According to DFT-HSE06, the (110) surface plane of RbScO2 [I-42d] (8.4 Å thick film) has an average distance from each atom to its closest neighbor of 2.148 Å, a slab thickness between the outermost nuclei of 6.934 Å and a separation of the closest pair of atoms of 1.832 Å.

According to DFT-r2SCAN, a neutral Cu-on-Mo antisite (site 2 of 3) in Mo4AgCuAl10 [Pmmm] (32-atom cell) has a N(E) within ~0.4 eV of E_F of 0.264 states/eV per atom.

According to DFT-HSE06, the neutral tin vacancy (V_Sn) (site 1 of 2) in Sn3Se4 [R-3m] (28-atom host supercell) has a N(E) within ~0.4 eV of E_F of 0.341 states/eV per atom.

At the DFT-r2SCAN level, the neutral strontium vacancy (V_Sr) in SrRu2SiP [I4mm] (25-atom supercell, elemental reference states) shows an E_form of 3.88 eV.